First-principles data

Calculations on an O atom (neighbours Ga at 1.95 Å (which has 4 O), Zn at 1.98 Å (4 O), Ga at 2.06 Å (5 O), Zn at 2.11 Å (4 O); H at 2.26 Å; 2.26 Å from the defect) at interstitial H (charge 0; as H on metal; nearest metals Zn at 1.8 Å, Ga at 2.1 Å, Ga at 2.4 Å, Ga at 2.6 Å and Ga at 3.3 Å) in amorphous InGaZnO4 (cooled at 3 K/ps) with r2SCAN (remark: a learned potential made the glass; the structure isn't a minimum in HSE06; this form is never the stable one in HSE06) yield a contact hyperfine parameter for O-17 of -47.0 MHz, a principal ¹⁷O hyperfine coupling constant of smallest magnitude of -22.0 MHz, a ¹⁷O hyperfine principal value (intermediate in magnitude) of -22.0 MHz and a principal ¹⁷O HFCC (largest in magnitude) of -97.0 MHz. With r2SCAN, we obtain for an O atom (bonded to 3 In and 1 Zn; 3.61 Å from the defect) at interstitial H (charge -1; as a hydroxyl; nearest metals In at 2.6 Å, In at 2.7 Å, In at 2.9 Å, In at 2.9 Å and Ga at 3.2 Å) in amorphous phase of In-Ga-Zn-O with 3:2:1 cation stoichiometry (remark: not checked against measurements; a learned potential made the glass; it may ionize in a larger cell; metals trap two of the electrons, and in HSE06 such forms are almost never as stable as charge +1; without the cell's charged background, about 0.2 eV higher per unit of positive charge; with the core hole its sign may differ) an O 1s binding energy shift in the initial-state approximation, relative to the O mean in the pristine film of -0.09 eV and a ΔE_B(O 1s, initial state) with respect to the same site in the defect-free cell of -0.01 eV. With r2SCAN-D4/SMD//B3LYP-D4, we obtain for the Si-Sn bond-breaking step in wet etching of SiGeSn (modeled by the Si(OH)3-SnH3 cluster) by liquid water (associative route in pure H₂O, 3 explicit waters in addition to the reactants) (remark: this method missed its lab check) a Gibbs free energy barrier at 25 °C (largest rise from the reactants or any preceding minimum) of 54.3 kJ mol⁻¹ and a log₁₀(k_TST/s⁻¹) per bond (pure H₂O, 25 °C) of 3.3. With rev-vdW-DF2, we obtain for N(CH3)2-precovered (4.8 nm⁻²), Al-terminated θ-CuAl2(001) with adsorbed H2 (supercell area of 1.46 nm²) (remark: the surface itself rearranges; the search may have missed a lower arrangement of the layer) a d_H–H of the adsorbed species of 0.75 angstrom. Calculations on rutile-phase TiO2 containing 1 Al and 1 Sb in place of Ti atoms per 8 formula units (most stable configuration found, cell and ions fully relaxed, Cm symmetry, ideal rutile axes (a ≤ b)) with PBEsol (remark: the same calculation in PBEsol on the r2SCAN+rVV10 structure missed its lab check) yield an optical relative permittivity parallel to a of 6.18, an ion-clamped dielectric constant along b of 6.18 and an ε_∞ along c of 7.26. With RPBE ΔSCF on r2SCAN+rVV10 geometries, we obtain for a Cl atom (in AlCl2; bonded to Al; Cl-Al 2.08 Å) of reacted AlCl3 (split into AlCl2 (on O) and Cl (on Mo)) on Mo(110), with half a layer of O in threefold hollows (2×1) (coverage 0.89 per nm²) (remark: its lab check passed, but had no case like this; other products may be lower) a Cl 2p3/2 binding energy (referenced to the Fermi level, calibrated to one measured line) of 199.22 eV. Calculations on a Si atom (in C3H7Cl2Si; bonded to C and 2 Cl, and to Si of the surface) of the adsorbed product of the step Si-H* + Si(nPr)Cl3 → Si-Si(nPr)Cl2* + HCl on Si(100)-(2×1), with one H on each dimer atom (coverage 0.85 per nm²) with r2SCAN+rVV10 (remark: the product may have lower forms) yield a Si–C bond length of 1.86 angstrom, a shortest Si–Cl bond length of 2.07 angstrom, a maximum Si–Cl bond length of 2.08 angstrom, a bond distance r(Si–Si) to the surface of 2.34 angstrom and a vertical distance above the highest heavy atom of the adsorbate-free surface of 2.3 angstrom. Calculations on gaseous GeH2(thf) (name: dihydrido(tetrahydrofuran)germanium) with ωB97X-D3(BJ) yield a zero point energy (ZPE) of 3.644 eV. With HSE06-D3//r2SCAN+rVV10, we obtain for atomic F adsorbed on α-cristobalite SiO2(101) with 4.9 Si-CH3 per nm² (coverage 0.61 per nm², reacted: on 1 Si, CH3 came loose from the slab, and in the surface 1 Si-C bond opened) (remark: not checked against measurements; other products may be lower) a reaction energy for chemisorption from the gas, with reaction at the surface (negative = exothermic) of -2.90 eV. Calculations on the reaction Si-CH3 + H2O → Si-OH + CH4 of one molecule with one Si-CH3 bond in low-k organosilicate glass (SiCOH) with a 1:1 CH3:Si ratio (Si22C22O33H66 supercell) (single typical site: bond length 1.84 Å, Si under attack with 3 O and 1 C neighbors, departing C with 3 H and 1 Si neighbors and angles to the bond of 109°, 112° and 112°) with transition-state theory on r2SCAN+rVV10 (remark: not checked against measurements; the glass is a bond-switching model; no tunnelling or back reaction) yield a log10 of the frequency factor in s⁻¹ at 900 °C, zero-point term included of 12.9. Calculations on Ga in place of one Cu atom 1.2 Å below the Cu(110) surface with BEEF-vdW on rescaled rev-vdW-DF2 geometries (remark: the same calculation in rev-vdW-DF2 missed its lab check on pure metals) yield a substitution energy of Ga for Cu (Ga referenced to gas-phase GaH3 minus 3/2 H2, Cu to solid Cu) of -1.78 eV and an E_segr from a like site at 3.7 Å depth to this site (negative if exothermic) of -0.11 eV. Calculations on one Ir atom adsorbed on the Ta(110) slab with an applied equibiaxial tensile strain of 1.5% with RPBE (remark: the same calculation in r2SCAN+rVV10 missed its lab check on metal adatoms) yield an atomic adsorption energy with respect to the isolated atom (negative means binding) of -7.630 eV. Calculations on MeNH2 adsorbed on Ru(0001), with a full layer of H in fcc hollows (molecular adsorbate, areal density 0.99 nm⁻²) with r2SCAN+rVV10 yield a surface deformation energy of 0.24 eV, a deformation energy of the adsorbate of 0.02 eV, an adsorbate-surface interaction energy E_int at the adsorbed geometry of -0.87 eV and an E_ads,nl (nonlocal dispersion part of the adsorption energy) of -0.28 eV. Calculations on CH2C adsorbed on Sc/Si-terminated ScSi(010) (axes c < a < b) with rev-vdW-DF2 yield a minimum adsorbate–surface C–Si distance of 1.88 angstrom, a minimum adsorbate–surface C–Sc distance of 2.31 angstrom, a minimum adsorbate–surface H–Sc distance of 2.19 angstrom, a d_C–C of the adsorbed species of 1.48 angstrom and a longest carbon-hydrogen bond length in the adsorbate of 1.14 angstrom. Calculations on the conversion of adsorbed CCH2CH2CCCH2CHC and adsorbed oxygen into adsorbed CCH2CH2CCCHCHC and adsorbed OH on Ir(111) with r2SCAN+rVV10//rev-vdW-DF2 (remark: the same calculation in rev-vdW-DF2 missed its lab check; a much lower path may exist) yield an activation barrier from reactants adsorbed at infinite separation of 1.64 eV. Calculations on the reaction CCC* → C2* + C* on Si-terminated Mo3Si(110) with rev-vdW-DF2 yield a breaking C–C bond length in the transition state of 2.06 angstrom, an imaginary frequency of the transition state (magnitude, rigid slab) of 367 1/cm, a q_Bader(ads) at the TS of -2.95 e and a ZPE(TS) − ZPE(reactant state) of -0.10 eV. Calculations on the reaction P-O + NH3 → P-NH2 + H-O of one molecule with one P-O bond in PSG with a 1:8 P:Si atomic ratio (modeled as Si32P4O74) (for cleavage of one typical 1.56 Å bond between the P under attack (bound to 4 O) and the departing O (bound to 1 P and 1 Si, bond angle 143°)) with r2SCAN on r2SCAN+rVV10 geometries (remark: barely checked against measurements; the glass is a bond-switching model; probably about 0.2 eV too low, to judge by coupled cluster on molecules; the highest of 2 saddles; the H passes by way of another atom; a higher saddle may lie on the way) yield an energy of the activated complex relative to the free gas and the bare glass of 1.73 eV. With HSE06 ΔSCF on r2SCAN geometries, we obtain for an O atom (neighbours In at 2.07 Å (which has 6 O), In at 2.15 Å (6 O), In at 2.26 Å (6 O)) in amorphous In-Ga-O with In:Ga = 3:1 (melt-quench model no. 2, without defects) (remark: not checked against measurements; a learned potential made the glass) a XPS chemical shift ΔE_b of the O 1s level relative to its mean in the defect-free film of -0.75 eV. With scalar-relativistic r2SCAN, we obtain for an isolated Be⁰–Zr⁰ atom pair (most stable electronic state found, plus sign indicates excess positive charge on the Zr side) a dipole moment with the atoms 0.35 Å apart of 0.21 D, a dipole moment with the atoms 0.4 Å apart of 0.22 D, a dipole moment with the atoms 0.45 Å apart of 1.13 D, a dipole moment with the atoms 0.5 Å apart of 1.47 D, a dipole moment with the atoms 0.6 Å apart of 2.24 D and a dipole moment with the atoms 0.7 Å apart of 2.99 D. With r2SCAN+rVV10//rev-vdW-DF2, we obtain for the loss of one H atom from adsorbed CH3OH to the Pt(111) surface, leaving CH2OH* and H* (remark: not checked against measurements) a ΔE of reaction with adsorbates at infinite separation of -0.37 eV. With rev-vdW-DF2 with HSE06 band edges, we obtain for In on the Al site (In_Al) in YAG (Y3Al5O12) (at the 16a Wyckoff position, CN = 6 (O), d_avg = 1.92 Å, Δμ_i = 0 for all exchanged species, referenced to the pure elements) (remark: not checked against measurements) a midgap formation energy of 4.53 eV and a stable charge state q at midgap E_F of 0.00 e. With TASK on r2SCAN geometries, we obtain for β-Ga2O3 (C2/m) with W on 2.5% of the Ga sites (9.5×10²⁰ cm⁻³) (periodic array of neutral dopants, site beside 6 O, at the undoped r2SCAN lattice, no spin-orbit coupling) (remark: not checked against measurements) a zone-folding-corrected conduction-band group velocity relative to the undoped band's, at the Fermi level that one electron per dopant would give of 0.99, a Bloch character of the unfolded conduction band at the filling level for one electron per dopant atom of 98 %, a tungsten admixture in the conduction band at the level reached if each dopant gave one electron of 0.6 % and a conduction-band character from the original atom on the dopant site before substitution, at the one-electron-per-dopant Fermi level of 1.3 %. With HSE06 on r2SCAN+rVV10 geometries, we obtain for polar orthorhombic (Pca21) HfO2 with Y on 12.5% of the cation sites, Ge on 6.25% of the cation sites and compensating vacancies on 3.12% of the O sites (stress-free, one quasi-random Hf26Y4Ge2O62 cell, lowest unconstrained path found for polarization reversal in 32 formula units) a calculated VBM–CBM gap (at the transition state) of 5.17 eV. With r2SCAN+rVV10, we obtain for a free-standing HfO2 slab (parent phase: monoclinic P21/c, orientation: (110), cation layers: 8) (2 O removed per 38 Å² of each surface, with 2 F added in place of each) (remark: not checked against measurements; the k-mesh can miss a band edge) an IP (average of both sides) of 9.88 eV, an electron affinity referenced to the mean vacuum level of the two surfaces of 5.08 eV and a calculated VBM–CBM gap (counting any surface states) of 4.79 eV.